Calculated properties

Crystal & Symmetry & Functional & Result \\
\hline
ScPdAl & P-62m & DFT (r2SCAN) & abs(C$_{Q}$) for Al 4.29 MHz; highest zero-field quadrupole resonance frequency of the Al nuclei 1.25 MHz \\
Ag$_{4}$Cu$_{6}$F$_{19}$ & I23 & r²SCAN shifted to the HSE06 gap & α$_{dir}$(589 nm) 27 per μm; η$_{max}$ of an ideal 0.5 μm thick solar cell (direct transitions only) 23.3 % \\